Calculated properties

1. wurtzite gallium(III) nitride (P6₃mc), defect pair of an aluminum-for-gallium substitution and a zinc-for-gallium substitution (AlGa–ZnGa), charge 0, spin 1/2, about C1 symmetry, nucleus: Ga with 4 N at 1.95 Å, 5.04 Å from the atom with the most spin: HSE06 (remark: the sign means little, as η is near 1) quadrupole coupling eQVzz/h of ⁶⁹Ga 1.41 MHz, field-gradient asymmetry η 0.91
2. monoclinic gallia, defect pair of a calcium-for-gallium substitution and a chlorine-for-oxygen substitution (CaGa–ClO), charge +2, spin 1, on the Ga site with 4 O at a mean 1.84 Å and the O site with 3 Ga at a mean 1.91 Å, about C1 symmetry, nucleus: Ga with 4 O at 1.81 to 1.89 Å, 1.89 Å from the atom with the most spin: HSE06 quadrupole coupling eQVzz/h of ⁶⁹Ga 35.0 MHz, field-gradient asymmetry η 0.68, net spin on the atom (in its Voronoi cell) -0.005 electrons, net s spin on the atom (in its PAW sphere) -0.004 electrons, net p spin on the atom (in its PAW sphere) -0.010 electrons, net d spin on the atom (in its PAW sphere) 0.005 electrons